DFT results

Calculations on an O atom (bonded to 3 In and 1 Ga; 3.94 Å from the defect) at interstitial H (charge +1; as a hydroxyl; nearest metals Zn at 2.5 Å, In at 2.8 Å, In at 2.9 Å, In at 2.9 Å and In at 3.0 Å) in a-InGaZnO (In:Ga:Zn = 10:1:1) with HSE06 on r2SCAN geometries (remark: such values missed their lab check; a learned potential made the glass; the sign means little, as η is near 1) yield a ¹⁷O quadrupole coupling C_Q (eQV_zz/h) of -2.34 MHz.

With HSE06 on r2SCAN geometries, we obtain for an O atom (bonded to 1 Ga and 2 Zn at 1.79 to 1.95 Å) in amorphous Ga-Zn mixed oxide with a molar Ga-to-Zn ratio of 1:1 (defect-free, quenched sample 7) (remark: such values missed their lab check; a learned potential made the glass; the sign means little, as η is near 1) a ¹⁷O quadrupole coupling C_Q (eQV_zz/h) of -4.43 MHz.

With DFT-r2SCAN, we obtain for an O atom (bonded to 2 In and 1 Ga; 2.93 Å from the defect) at an O vacancy holding one H (charge +1; as H on metal; the missing O was bonded to 1 In and 2 Ga; nearest metals Ga at 1.8 Å, Ga at 2.0 Å, In at 2.6 Å, In at 3.3 Å and In at 3.3 Å) in amorphous In-Ga mixed oxide with a molar In-to-Ga ratio of 2:1 (remark: such values missed their lab check; a learned potential made the glass) a ¹⁷O quadrupole coupling C_Q (eQV_zz/h) of 6.09 MHz and a η_Q of 0.63.

Calculations on an O atom (bonded to 4 In; 3.02 Å from the defect) at an O vacancy with one H 3.2 Å away (charge -1; as H on metal; the missing O was bonded to 4 In; the metals nearest to the vacant site are In at 1.8 Å, In at 1.8 Å, In at 2.4 Å, In at 3.8 Å and In at 3.8 Å) in amorphous In-Ga mixed oxide with a molar In-to-Ga ratio of 3:1 with LAK on r2SCAN geometries (remark: such values missed their lab check; a learned potential made the glass; metals trap two of the electrons, and in HSE06 such forms are almost never as stable as charge +1) yield a ¹⁷O quadrupole coupling C_Q (eQV_zz/h) of -1.35 MHz.

With HSE06 on r2SCAN geometries, we obtain for an O atom (bonded to 3 In at 2.08 to 2.14 Å) in amorphous In-Zn oxide (In:Zn = 5:1) (defect-free, quenched sample 5) (remark: such values missed their lab check; a learned potential made the glass; the sign means little, as η is near 1) a ¹⁷O quadrupole coupling C_Q (eQV_zz/h) of 4.54 MHz.

Calculations on an O atom (bonded to 2 Ga and 1 Zn; 3.76 Å from the defect) at interstitial H (charge -1; as a hydroxyl; nearest metals Ga at 2.4 Å, Ga at 2.6 Å, Zn at 2.6 Å, Ga at 2.7 Å and Zn at 2.9 Å) in amorphous Ga-Zn mixed oxide with a molar Ga-to-Zn ratio of 5:1 with DFT-r2SCAN (remark: such values missed their lab check; a learned potential made the glass; metals trap two of the electrons; includes a lasting rearrangement of the glass) yield a ¹⁷O quadrupole coupling C_Q (eQV_zz/h) of 4.90 MHz and a η_Q of 0.55.

With HSE06 on r2SCAN geometries, we obtain for an O atom (bonded to 1 Ga and 3 Zn at 1.85 to 2.31 Å) in amorphous Ga-Zn mixed oxide with a molar Ga-to-Zn ratio of 1:2 (defect-free, quenched sample 3) (remark: such values missed their lab check; a learned potential made the glass) a ¹⁷O quadrupole coupling C_Q (eQV_zz/h) of -3.78 MHz.

Calculations on an O atom (bonded to 2 In and 1 Ga; 1.90 Å from the defect) at interstitial H (charge -1; as a hydroxyl; nearest metals Ga at 2.4 Å, In at 2.5 Å, In at 2.6 Å, Ga at 3.1 Å and In at 3.2 Å) in amorphous In-Ga mixed oxide with a molar In-to-Ga ratio of 1:1 with DFT-r2SCAN (remark: such values missed their lab check; a learned potential made the glass; metals trap two of the electrons, and in HSE06 such forms are almost never as stable as charge +1; includes a lasting rearrangement of the glass; the sign means little, as η is near 1) yield a ¹⁷O quadrupole coupling C_Q (eQV_zz/h) of 3.67 MHz and a η_Q of 0.94.

Calculations on an O atom (bonded to 2 Ga and 1 Zn; 2.74 Å from the defect) at an O vacancy holding one H (charge -1; as H on metal; the missing O was bonded to 1 In and 2 Zn; nearest metals Zn at 1.7 Å, Zn at 1.9 Å, In at 2.3 Å, Ga at 3.3 Å and Ga at 3.7 Å) in amorphous In-Ga-Zn oxide (In:Ga:Zn = 1:2:1) with LAK on r2SCAN geometries (remark: such values missed their lab check; a learned potential made the glass; metals trap two of the electrons, and in HSE06 such forms are almost never as stable as charge +1) yield a ¹⁷O quadrupole coupling C_Q (eQV_zz/h) of 3.69 MHz.

With DFT-r2SCAN, we obtain for an O atom (bonded to 1 In and 4 Zn; 3.12 Å from the defect) at interstitial H (charge -1; as H on metal; nearest metals Zn at 1.6 Å, Zn at 1.7 Å, In at 2.8 Å, Zn at 2.8 Å and Zn at 3.3 Å) in amorphous In-Zn oxide (In:Zn = 1:2) (remark: such values missed their lab check; a learned potential made the glass; usually not the lowest form at this charge) a ¹⁷O quadrupole coupling C_Q (eQV_zz/h) of 2.75 MHz and a η_Q of 0.39.

Calculations on an O atom (bonded to 1 In, 1 Ga and 2 Zn; 2.74 Å from the defect) at an O vacancy with one H 3.7 Å away (charge -1; as H on metal; the missing O was bonded to 2 Ga and 1 Zn; the metals nearest to the vacant site are Zn at 1.4 Å, In at 1.9 Å, Zn at 2.3 Å, Ga at 3.0 Å and Zn at 3.3 Å) in a-InGaZnO (In:Ga:Zn = 1:1:2) with HSE06 on r2SCAN geometries (remark: such values missed their lab check; a learned potential made the glass; metals trap two of the electrons, and in HSE06 such forms are almost never as stable as charge +1) yield a ¹⁷O quadrupole coupling C_Q (eQV_zz/h) of 3.82 MHz.

With HSE06 on r2SCAN geometries, we obtain for an O atom (bonded to 1 In and 2 Ga at 1.83 to 2.12 Å) (the higher in coupling of 2 such) in amorphous In-Ga oxide (In:Ga = 1:2) (defect-free, quenched sample 3) (remark: such values missed their lab check; a learned potential made the glass) a ¹⁷O quadrupole coupling C_Q (eQV_zz/h) of 5.05 MHz.